Simulation summary

## ZrCu (space group Pnma, #62)
DFT-r2SCAN results
mean atoms-in-molecules (AIM) charge on Zr: 1.26 e
mean atoms-in-molecules (AIM) charge on Cu: -1.26 e

## Ca2La2Ir (space group P4/mmm)
DFT-r2SCAN results
mean atoms-in-molecules (AIM) charge on Ca: 0.69 e
mean atoms-in-molecules (AIM) charge on La: 0.64 e
mean atoms-in-molecules (AIM) charge on Ir: -2.66 e